With PBE, we obtain for hexagonal As1 Ba1 P1 [No. 191] (superlattice period 2 + 2) a formation energy of -0.70 eV per atom.
Calculations on Ba3NBi [P63/mmc] with PBE yield a formation energy of -0.78 eV per atom.